Calculated properties

trigonal NbMo2CrN4 (niobium molybdenum chromium nitride) in P3m1, vanadium at the niobium position, on 1 of 4 sublattice sites
functional: r²SCAN+SOC
mean density of states in a window of roughly ±0.4 eV centred on EF: 0.508 states/eV per atom

tetragonal CaY2AlO (calcium yttrium aluminum oxide) in P4/mmm, neutral calcium-site vacancy (V_Ca), 30-atom simulation cell
functional: HISS
mean density of states in a window of roughly ±0.4 eV centred on EF: 0.310 states/eV per atom